DFT results

When an orthorhombic LaOS(111)/triclinic In4Sn3O12(001) stack is calculated with r²SCAN+rVV10, the work of separation (WoS) is 1.21 J m-2, the d_min (film–substrate) is 2.15 Å and the interface dipole Δ is -2.15 eV.
When a tetragonal TiAl3(101)/hexagonal InN(0001)A stack is calculated with r²SCAN+rVV10 (remark: this method failed a lab check: work of separation), the work of separation (WoS) is 3.15 J m-2.
We ran r²SCAN+rVV10 on Fm-3m NaCl(110) on P4mm PbTiO3(100) and found that its work of separation (WoS) is 0.881 J m-2, its d_min (film–substrate) is 2.40 Å and its interface dipole Δ is 0.888 eV.
When a cubic VN(100)/tetragonal BaNb7O9(001) stack is calculated with r²SCAN+rVV10, the work of separation (WoS) is 2.26 J m-2, the d_min (film–substrate) is 2.16 Å and the contact potential is 0.676 eV.